Relaxed structures from a DFT study of the gas-phase ligand exchange WH2Br3 + SiH4 → WH3Br2 + SiH3Br

They can include metastable forms and fragments. Learned potentials proposed many of the starting structures.

The reactants' complex (3 Br, 6 H, 1 Si and 1 W atoms, doublet), relaxed in ωB97X-D3(BJ):
11
pbc="F F F"
W 0.769 0.898 -0.494
Br 1.422 0.722 1.854
Br 2.417 2.362 -1.371
Br 0.685 -0.873 -2.177
H -0.319 1.97 0.178
H -0.594 1.374 -1.331
Si -0.826 -1.346 0.681
H -1.387 -1.129 2.032
H 0.463 -2.052 0.726
H -0.838 0.087 0.12
H -1.792 -2.013 -0.218
